Q: What does r2SCAN+rVV10 give for Fm-3m Fe3Al(100) on Pm-3m TmIn3(100)?
A: The work of interfacial separation is 2.74 J/m2, the minimum atom–atom distance between film and substrate is 2.65 Å and the CPD is -0.202 eV.